Calculated properties

amorphous oxide of In and Zn in the atomic ratio 1:1, O atom (bonded to 1 In and 3 Zn at 1.90 to 2.14 Å), defect-free, quenched sample 6
functional: r²SCAN with semicore states
remark: such values missed their lab check; a learned potential made the glass
¹⁷O quadrupolar coupling constant C_Q: -1.68 MHz

glassy CaMgSi2O6, reaction Mg-O + NH3 → Mg-NH2 + H-O of one molecule with one Mg-O bond, at one 2.01 Å bond picked for a low transition state, with the attacked Mg bonded to 4 O, and the leaving O to 1 Si, 2 Mg and 1 Ca at angles of 87°, 113° and 126° to the bond, with the molecule beside it, before it reacts
functional: r²SCAN+rVV10
remark: a learned potential made the glass; other bonds change too
interatomic distance from the attacked Mg center to the leaving-group O: 2.06 Å
distance of the molecule's nitrogen atom from the attacked magnesium atom: 2.25 Å
distance between the attacking molecule's nitrogen and the transferring hydrogen: 1.02 Å
O···H distance (leaving atom to transferred atom): 3.71 Å

amorphous InGaZnO4 surface at a coverage of 6.9 OH per nm², surface Ga atom (bonded to 4 O, and to N of the adsorbate; 1.1 Å below the adsorbate-free surface's top heavy atom) beside the adsorbed product of the step O-Ga(NMe2)2* + H2O → O-Ga(NMe2)(OH)* + HNMe2 (earlier: Ga(NMe2)3 monomer binds at O-H and loses NMe2 as HNMe2), coverage 0.86 per nm²
functional: r²SCAN+rVV10
remark: one small patch, and a learned potential made the glass; the surface is metastable, as it has a lower form; the product may have lower forms
minimum bond distance r_min(Ga–O): 1.86 Å
longest Ga–O bond length: 2.05 Å
surface–adsorbate Ga–N bond length: 2.01 Å

4H-CSi in P63mc, vanadium incorporated on the silicon sublattice paired with silicon on the carbon site, 4H polytype, charge +2, spin 1/2, on the hexagonal site of C and the hexagonal site of Si, about Cs symmetry, nucleus: Si with 4 C at 1.88 to 1.90 Å, 3.59 Å from the atom with the most spin, mean of 2 alike
functional: r²SCAN on HSE06 geometries
remark: rough, as it's sensitive to the k-mesh; the isotropic part lacks core polarization
²⁹Si isotropic hf coupling (Axx + Ayy + Azz)/3: -10.0 MHz
silicon-29 dipolar hyperfine coupling constant (A∥ − A_iso)/2: -0.82 MHz

In at the Σ19 (116)[1-10] symmetric tilt grain boundary in bcc Mo, substituting for Mo 1.1 Å from the boundary plane, one solute atom per 0.61 nm²
functional: DFT (r2SCAN)
remark: this method missed its lab check
E_seg relative to a substitutional site in bulk Mo (negative if bound): -0.55 eV

unbroken Si-N bond near the Si2N2O-on-Si(001) interface, 2.2 Å into the amorphous Si2N2O from interface 1, total charge 0, reaction: Si-N + H2 → Si-H + H-N
functional: r²SCAN+rVV10
remark: one path at one site in one model; the top is that of the reactants' approach, before the bond breaks; not checked against measurements
forward activation energy: 0.84 eV
reverse barrier: 1.67 eV

one Y adatom on TiN(111) fully covered with NH at the bulk-continuation N sites
functional: rev-vdW-DF2
remark: the same calculation in r2SCAN+rVV10 missed its lab check on barriers; it has partly or wholly broken a bond of the surface; an idealized termination
Ea for hopping along the fast-diffusion direction: 1.318 eV

solute W atom at the [1-10] symmetric tilt CSL boundary Σ19(331) in FCC Cu, most stable site, one solute atom per 1.11 nm²
functional: DFT (r2SCAN)
nearest Cu neighbour distance from the W solute: 2.56 Å
W solute charge from Bader analysis: 0.58 e
V_Voronoi of the W solute: 12.6 Å^3

N substituting for O near the a-SiO2/a-InGaZnO4 interface, 3.0 Å into the amorphous InGaZnO4 from interface 1
functional: DFT (r2SCAN)
remark: one site in one model; the glass itself may hold the carrier; includes a wider rearrangement of the stack; an unsure charge correction; the same calculation in HSE06 missed its lab check
ε(+5/-1) − E_VBM, a-InGaZnO4: 1.39 eV

the aqueous cleavage of the Ge-Ge bond of Ge(GeH3)3-GeH3 (a cluster model of germanium) by HF with H3O⁺, 3 further explicit waters, etchant at 1 mol/L, its parts already together, dissociative path
functional: ωB97M-V/C-PCM//B3LYP-D4
remark: this method missed its lab check
G_rel of the reactant complex (RC) at 25 °C, with the infinitely separated reactants set to zero: 62.3 kJ mol⁻¹
Gibbs energy of the first transition state relative to the separated reactants (Ge-Ge breaks and 2 H transfers, 25 °C): 206.0 kJ/mol
Gibbs energy of the reaction intermediate referenced to the infinitely separated reactants (after bond scission, with no group in its place, 25 °C): 165.1 kJ mol⁻¹
Gibbs free energy of TS2 (Ge–F bond formation and 2 H transfers) relative to the separated reactants at 25 °C: 157.4 kJ mol⁻¹
ΔG of the product complex vs. separated reactants (25 °C): 56.4 kJ mol⁻¹

bixbyite In2O3 in Ia-3, Mo on In's site next to a vacancy of In, charge +1, spin 1/2, on the In site with 6 O at a mean 2.18 Å and the In site with 6 O at a mean 2.19 Å, about C1 symmetry, nucleus: O with 3 In at 2.16 to 2.30 Å, with the most spin
functional: r²SCAN on HSE06 geometries
remark: this charge is never the stable one
¹⁷O NQCC: -12.4 MHz
net unpaired spin inside the atomic Voronoi polyhedron: 0.794 electrons

HCl* decomposition into Cl* and H* on the Si-terminated (111) surface of CoSi2 precovered with 5.4 N atoms per nm², 1.12 nm² cell
functional: harmonic transition-state theory on rev-vdW-DF2
remark: this method missed its lab check on clean surfaces' barriers; the surface itself rearranges; the layer rearranges into a lower form than its reference; counts from the reactant's rearranged layer; may include a further rebuilding of the surface; the layer is metastable
log10 of the reverse rate coefficient in s⁻¹ per surface site at 300 °C, for unit coverages of the reacting species: 3.5

SrZrO3 perovskite containing 1 strontium vacancy and 1 oxygen vacancy per 8 formula units, lowest arrangement found, stress-free, space group Pm
functional: DFT (LDA)
remark: not checked against measurements
calculated electronic band gap: 3.03 eV

amorphous 3:2:1 indium-gallium-zinc oxide, O atom (bonded to 2 In, 1 Ga and 1 Zn; to 1 In, 1 Ga and 1 Zn without the defect; 2.49 Å from the defect) at interstitial H (charge -1; as H on metal; nearest metals In at 1.8 Å, Ga at 2.4 Å, Ga at 2.9 Å, In at 2.9 Å and Zn at 3.0 Å)
functional: HSE06 on r²SCAN geometries
remark: such values missed their lab check; a learned potential made the glass; usually not the lowest form at this charge
¹⁷O quadrupolar coupling constant C_Q: -4.63 MHz

pristine Rh(111), band of the symmetric Rh-N stretch of NH bonded to N and two Rh (mixed with the skeletal bend at NH bonded to N and two Rh; skeletal bend at Rh bonded to N and 9 Rh; one mode per cell) at the reacting site after the step N2H4 → NHNH2* + H* (N2H4 dissociates at a bond to H), 1.0 nm² cell
functional: r²SCAN+rVV10
remark: the product may have lower forms
mean length of the bonds involved in the stretch: 2.062 Å
Cartesian harmonic force constant k coupling the two atoms along their bond: 6.7 eV/Å²
contrib. of named motion to band: 45 %

Pca2_1 HfO2 (100) slab in vacuum (6 cation layers), polar axis c, with 1 HCl taken up on each face per 25 Å² cell
functional: HSE06 on r²SCAN+rVV10 geometries
remark: not checked against measurements; the bare film is only metastable; sensitive to the arrangement of H
change in ionization potential relative to the bare film (from the bulk VBM, averaged over both surfaces): 0.46 eV